{"compound": "Li3Cu2FeO6", "space_group": "C2/m", "method": "r2SCAN+U", "calculated band gap [eV]": 0.83}
{"compound": "BaLaFe2O6", "space_group": "Fm-3m", "method": "HSE06 hybrid DFT", "calculated band gap [eV]": 0.00}
{"compound": "Ti5NiSb2", "space_group": "I4/mcm", "method": "r2SCAN meta-GGA", "calculated band gap [eV]": 0.00}
{"compound": "Ba3Au3Zn8", "space_group": "C2/m", "method": "r2SCAN meta-GGA", "calculated band gap [eV]": 0.00}